{"formula": "HfO6PtSr2", "sg": "P2_1/c", "xc": "DFT (r2SCAN)", "enthalpy of formation [eV per atom]": -2.70}
{"formula": "ordered Rb1.5Na0.5ThS3", "sg": "C2/m", "xc": "r2SCAN+rVV10", "enthalpy of formation [eV per atom]": -1.96}
{"formula": "La2Ni5Zn5", "sg": "Pmmm", "xc": "DFT (r2SCAN)", "enthalpy of formation [eV per atom]": -0.34}
{"formula": "CFeTi3", "sg": "Cmcm", "xc": "DFT (r2SCAN)", "enthalpy of formation [eV per atom]": -0.40}